Computed values

Crystal & Functional & Remark & Result \\
\hline
a-Ti0.8Ta0.2O2.1–GaN interface & r2SCAN with hybrid band edges & a learned potential made the glass; this method missed its lab check & valence band offset (VBO, hole barrier) 1.074 eV \\
film of ScAl3 (100) on rhombohedral GeTe (11-20) & r2SCAN+rVV10 with HSE06 band edges & this method failed a lab check: a barrier's change between two metals on one substrate & hole barrier height 0.15 eV \\
film of Y2C3 (100) on PtAs2 (100) & r2SCAN+rVV10 with HSE06 band edges & this method failed a lab check: a barrier's change between two metals on one substrate & hole barrier height 0.30 eV \\
IrTe2/ZnSe (001) stack & r2SCAN with HSE06 band edges & this method failed its lab check & hole barrier height 0.64 eV \\
amorphous Ba0.8Si0.2O1.2 on GaN & r2SCAN with hybrid band edges & a learned potential made the glass; this method missed its lab check & valence band offset (VBO, hole barrier) 0.195 eV \\
film of MgPd (100) on SrMg2Bi2 (10-11) & r2SCAN+rVV10 with HSE06 band edges & this method failed a lab check: a barrier's change between two metals on one substrate & hole barrier height -0.04 eV \\
film of CuAl (11-2) on LaAsTe (101) & r2SCAN+rVV10 with HSE06 band edges & this method failed a lab check: a barrier's change between two metals on one substrate & hole barrier height 0.32 eV \\
amorphous Al1O0.6N0.6 on monolayer WSe2 & r2SCAN with hybrid band edges & a learned potential made the glass; this method failed its lab check & valence band offset (VBO, hole barrier) 2.036 eV \\
film of Cu6Sn5 (001) on rhombohedral GeTe (11-20) & r2SCAN+rVV10 with HSE06 band edges & this method failed a lab check: a barrier's change between two metals on one substrate & hole barrier height -0.10 eV \\
film of MoP2 (010) on LaAsTe (001) & r2SCAN+rVV10 with HSE06 band edges & this method failed a lab check: a barrier's change between two metals on one substrate & hole barrier height 0.14 eV \\
film of TaSe3 (10-1) on rhombohedral GeTe (11-20) & r2SCAN+rVV10 with HSE06 band edges & this method failed a lab check: a barrier's change between two metals on one substrate & hole barrier height -0.16 eV \\
film of hexagonal YSi2 (10-10) on ZnSb (100) & r2SCAN+rVV10 with HSE06 band edges & this method failed a lab check: a barrier's change between two metals on one substrate & hole barrier height 0.03 eV \\
PdH/SiGe (110) stack & r2SCAN with HSE06 band edges & this method failed its lab check & hole barrier height 0.28 eV \\
Pm-3m NbIr3(111) on P-3m1 CaMg2Bi2(0001) & r2SCAN+rVV10 with HSE06 band edges & this method failed a lab check: a barrier's change between two metals on one substrate & hole barrier height 0.27 eV \\
a-Al0.9Ba0.1O1.05N0.26–4H-SiC interface & r2SCAN with hybrid band edges & a learned potential made the glass; this method missed its lab check & valence band offset (VBO, hole barrier) 1.739 eV \\
Mg5Ga2 on Ge(110) & r2SCAN with HSE06 band edges & this method failed its lab check & hole barrier height 0.04 eV \\
film of ThP (100) on rhombohedral GeTe (11-20) & r2SCAN+rVV10 with HSE06 band edges & this method failed a lab check: a barrier's change between two metals on one substrate & hole barrier height 0.31 eV \\
P63/mmc Tc(0001) on R3m GeTe(11-20) & r2SCAN+rVV10 with HSE06 band edges & this method failed a lab check: a barrier's change between two metals on one substrate & hole barrier height 0.28 eV \\